DFT results

With r²SCAN, we obtain for ZrTa2Al (P4mm) a mean Bader charge on zirconium atoms of 0.97 e, a mean Bader charge on tantalum atoms of -0.29 e and a mean Bader charge on aluminum atoms of -0.39 e. Calculations on AlBa2Ge3 (Pmm2, no. 25) with r²SCAN yield a mean Bader charge on barium atoms of 1.19 e, a mean Bader charge on aluminum atoms of 1.02 e and a mean Bader charge on germanium atoms of -1.13 e. With r²SCAN, we obtain for GaGe2La (P-3m1, no. 164) a mean Bader charge on lanthanum atoms of 1.47 e, a mean Bader charge on gallium atoms of 0.23 e and a mean Bader charge on germanium atoms of -0.85 e. With r²SCAN, we obtain for B2NbTi (Amm2, no. 38) a mean Bader charge on titanium atoms of 1.39 e, a mean Bader charge on niobium atoms of 0.95 e and a mean Bader charge on boron atoms of -1.17 e. With r²SCAN+rVV10, we obtain for F4InO2 (C2/m, no. 12) a mean Bader charge on indium atoms of 2.23 e, a mean Bader charge on oxygen atoms of 0.27 e and a mean Bader charge on fluorine atoms of -0.69 e. With r²SCAN+rVV10, we obtain for PtO2 (platinic oxide) (Cmce, no. 64) a mean Bader charge on platinum atoms of 1.60 e and a mean Bader charge on oxygen atoms of -0.80 e. With r²SCAN, we obtain for Mg2CdZnO4 (I-42m) a mean Bader charge on magnesium atoms of 1.73 e, a mean Bader charge on cadmium atoms of 1.16 e, a mean Bader charge on zinc atoms of 1.25 e and a mean Bader charge on oxygen atoms of -1.47 e. With r²SCAN, we obtain for ordered ZnIn0.5Al0.5 (R-3m, no. 166) a mean Bader charge on zinc atoms of -0.42 e, a mean Bader charge on indium atoms of 0.02 e and a mean Bader charge on aluminum atoms of 0.82 e. With r²SCAN, we obtain for Mg2RhY (Cmcm, no. 63) a mean Bader charge on yttrium atoms of 1.46 e, a mean Bader charge on magnesium atoms of 1.09 e and a mean Bader charge on rhodium atoms of -3.65 e. With r²SCAN, we obtain for In2Ir3Zn (P4/mmm, no. 123) a mean Bader charge on iridium atoms of -0.82 e, a mean Bader charge on zinc atoms of 0.62 e and a mean Bader charge on indium atoms of 0.92 e. Calculations on LiO6U2 (Pnn2, no. 34) with r²SCAN+U yield a mean Bader charge on lithium atoms of 0.91 e, a mean Bader charge on uranium atoms of 2.96 e and a mean Bader charge on oxygen atoms of -1.14 e. With r²SCAN, we obtain for Sc2Zr3TaN6 (C2/m) a mean Bader charge on scandium atoms of 1.79 e, a mean Bader charge on zirconium atoms of 1.98 e, a mean Bader charge on tantalum atoms of 2.09 e and a mean Bader charge on nitrogen atoms of -1.94 e. With r²SCAN+rVV10, we obtain for Pb7SnTe8 (Fm-3m) a mean Bader charge on lead atoms of 0.76 e, a mean Bader charge on tin atoms of 0.74 e and a mean Bader charge on tellurium atoms of -0.76 e. With r²SCAN, we obtain for AsNi5Sc (P4/mmm, no. 123) a mean Bader charge on scandium atoms of 1.53 e, a mean Bader charge on nickel atoms of -0.26 e and a mean Bader charge on arsenic atoms of -0.23 e. Calculations on Br3IrLa3 (I4_132, no. 214) with r²SCAN+rVV10 yield a mean Bader charge on lanthanum atoms of 1.54 e, a mean Bader charge on iridium atoms of -2.27 e and a mean Bader charge on bromine atoms of -0.78 e. With r²SCAN, we obtain for C2OZr8 (C2/m, no. 12) a mean Bader charge on zirconium atoms of 0.75 e, a mean Bader charge on carbon atoms of -2.26 e and a mean Bader charge on oxygen atoms of -1.51 e. Calculations on BiLiNpS4 (Imma, no. 74) with r²SCAN+rVV10 yield a mean Bader charge on lithium atoms of 0.90 e, a mean Bader charge on bismuth atoms of 1.38 e, a mean Bader charge on neptunium atoms of 2.05 e and a mean Bader charge on sulfur atoms of -1.08 e. Calculations on NaO6Si2Y (P2_1/c, no. 14) with r²SCAN yield a mean Bader charge on sodium atoms of 0.90 e, a mean Bader charge on yttrium atoms of 2.33 e, a mean Bader charge on silicon atoms of 3.32 e and a mean Bader charge on oxygen atoms of -1.65 e. Calculations on Ba6PdSr2 (Fm-3m, no. 225) with r²SCAN yield a mean Bader charge on barium atoms of 0.58 e, a mean Bader charge on strontium atoms of -0.81 e and a mean Bader charge on palladium atoms of -1.87 e. Calculations on Co2Fe5 (C2/m, no. 12) with r²SCAN yield a mean Bader charge on iron atoms of 0.05 e and a mean Bader charge on cobalt atoms of -0.14 e. Calculations on Ba2Bi5Rh3 (Ibam, no. 72) with r²SCAN+rVV10 yield a mean Bader charge on barium atoms of 1.23 e, a mean Bader charge on rhodium atoms of -0.71 e and a mean Bader charge on bismuth atoms of -0.07 e. Calculations on Cu3InMg2 (P6_3/mmc, no. 194) with r²SCAN yield a mean Bader charge on magnesium atoms of 1.56 e, a mean Bader charge on copper atoms of -0.80 e and a mean Bader charge on indium atoms of -0.70 e. With r²SCAN+rVV10, we obtain for Cl8H2RbRu (P-1, no. 2) a mean Bader charge on rubidium atoms of 0.89 e, a mean Bader charge on ruthenium atoms of 1.58 e, a mean Bader charge on hydrogen atoms of 0.38 e and a mean Bader charge on chlorine atoms of -0.40 e. Calculations on Ca3Ga2Pd4 (C2/m, no. 12) with r²SCAN yield a mean Bader charge on calcium atoms of 1.39 e, a mean Bader charge on palladium atoms of -1.04 e and a mean Bader charge on gallium atoms of 0.00 e. With r²SCAN, we obtain for Au2IrY8 (C2/m, no. 12) a mean Bader charge on yttrium atoms of 1.24 e, a mean Bader charge on iridium atoms of -3.74 e and a mean Bader charge on gold atoms of -3.09 e. Calculations on Sc5BiSb4 (Immm) with r²SCAN+rVV10 yield a mean Bader charge on scandium atoms of 1.57 e, a mean Bader charge on bismuth atoms of -1.48 e and a mean Bader charge on antimony atoms of -1.60 e. With r²SCAN, we obtain for As4CdGa4S (R3m, no. 160) a mean Bader charge on cadmium atoms of 0.80 e, a mean Bader charge on gallium atoms of 0.80 e, a mean Bader charge on arsenic atoms of -0.76 e and a mean Bader charge on sulfur atoms of -0.95 e. With r²SCAN, we obtain for Co2La6Zn (Immm, no. 71) a mean Bader charge on lanthanum atoms of 0.69 e, a mean Bader charge on cobalt atoms of -1.40 e and a mean Bader charge on zinc atoms of -1.33 e. With r²SCAN, we obtain for B2Na3O6Pr (P2_1/c, no. 14) a mean Bader charge on sodium atoms of 0.88 e, a mean Bader charge on praseodymium atoms of 2.26 e, a mean Bader charge on boron atoms of 2.38 e and a mean Bader charge on oxygen atoms of -1.61 e. Calculations on CsF5SbTl (Cmcm, no. 63) with r²SCAN yield a mean Bader charge on cesium atoms of 0.92 e, a mean Bader charge on thallium atoms of 0.90 e, a mean Bader charge on antimony atoms of 2.17 e and a mean Bader charge on fluorine atoms of -0.80 e. Calculations on CH3Cl3Te (P2_1/c, no. 14) with r²SCAN+rVV10 yield a mean Bader charge on carbon atoms of -0.39 e, a mean Bader charge on hydrogen atoms of 0.10 e, a mean Bader charge on tellurium atoms of 1.66 e and a mean Bader charge on chlorine atoms of -0.52 e. Calculations on As2BiCs3O8 (P-3m1, no. 164) with r²SCAN yield a mean Bader charge on cesium atoms of 0.88 e, a mean Bader charge on bismuth atoms of 2.17 e, a mean Bader charge on arsenic atoms of 2.77 e and a mean Bader charge on oxygen atoms of -1.29 e.